Calculated properties

Task: estimate the HSE06 ΔSCF on r2SCAN geometries result for Na on Zn's site next to interstitial H in zinc-blende ZnS [F-43m] (charge 0, atom: Na with 6 S at 2.53 to 3.13 Å and 3 Zn at 2.84 Å, part of the defect) (remark: such values missed their lab check, which had only other elements).
Answer: core-level Na 1s binding-energy shift (relative to Na on Zn's site at charge -1) 1.10 eV